{"compound": "OH⁻-induced splitting of Sn(OH)-OSnOH (SnO model cluster) at its Sn–O bond under aqueous conditions", "system": "with 3 extra water molecules treated explicitly, 1 mol L⁻¹ etchant, via hydrolysis", "method": "ωB97M-V/SMD//B3LYP-D4", "remark": "this method missed its lab check; the change with temperature is unreliable; rough, as its top isn't a saddle; the metal has fewer neighbors than in many solids, so may react far more easily than its film; the metal may hold too few waters; ωB97M-V's barriers on metals are below measured ones; forms with a further bridge, which can be much lower, were left out", "Gibbs energy barrier at 80 °C (largest rise from the reactants or any minimum reached first) [kJ/mol]": 30.5, "log10 of the Eyring rate per bond in s⁻¹ (80 °C, 1 mol/L of etchant)": 8.4}
{"compound": "the aqueous cleavage of the Zn-Se bond of Zn(OH)(H2O)2-SeH (a cluster model of ZnSe) by water", "system": "3 further explicit waters, in pure water, hydrolysis", "method": "ωB97M-V/SMD//B3LYP-D4", "remark": "this method missed its lab check; the change with temperature is unreliable; the metal has fewer neighbors than in many solids, so may react far more easily than its film; the metal may hold too few waters; ωB97M-V's barriers on metals are below measured ones", "Gibbs energy barrier at 80 °C (largest rise from the reactants or any minimum reached first) [kJ/mol]": 52.9, "log10 of the Eyring rate per bond in s⁻¹ (80 °C, in pure water)": 5.0, "Gibbs energy barrier at 160 °C (largest rise from the reactants or any minimum reached first) [kJ/mol]": 68.1, "log10 of the Eyring rate per bond in s⁻¹ (160 °C, in pure water)": 4.7}
{"compound": "Si-Si bond rupture of SiH-Si under attack by OH⁻ (with N(CH3)4⁺) in aqueous solution, at a corner of a ten-atom cage of silicon with H caps, as on a (111) face (cluster model)", "system": "associative route in 1 M pre-associated etchant with 3 extra explicit solvent waters", "method": "ωB97M-V/SMD//B3LYP-D4", "remark": "this method missed its lab check; the change with temperature is unreliable", "Gibbs energy barrier at 80 °C (largest rise from the reactants or any minimum reached first) [kJ/mol]": 61.1, "log10 of the Eyring rate per bond in s⁻¹ (80 °C, 1 mol/L of preassociated etchant)": 3.8}
{"compound": "oxalic-acid wet-etch step cleaving the Ge-O bond of Ge(OH)3-OGe(OH)3, a cluster representing GeO2, in water", "system": "plus 3 explicit H2O, etchant conc. 1 M, proceeding associatively", "method": "ωB97M-V/SMD//B3LYP-D4", "remark": "this method missed its lab check; the change with temperature is unreliable", "Gibbs energy barrier at 80 °C (largest rise from the reactants or any minimum reached first) [kJ/mol]": 67.8, "log10 of the Eyring rate per bond in s⁻¹ (80 °C, 1 mol/L of etchant)": 2.8}